{"formula": "clean Si0.5Ge0.5(100)-p(2×2) surface with buckled dimers", "case": "recoil ejection of Ge from the surface, kick 50° from the outward normal at a random open azimuth to the Ge atom, which has 2 Ge-Ge and 1 Ge-Si bonds to the surface and is outermost, 1.22 nm² cell at 0 K", "xc": "r2SCAN meta-GGA", "remark": "Bader's method divides the host's own bonds unreliably", "Bader effective charge of the struck germanium atom before momentum transfer [e]": 0.06, "mean Bader charge on the bonded Ge neighbors before the kick [e]": -0.21, "mean Bader charge on the bonded Si neighbors before the kick [e]": 0.03}